Calculations on ZrTiTa12W2 in #202 with DFT (r2SCAN) yield a volume of 18.3 Å³/atom.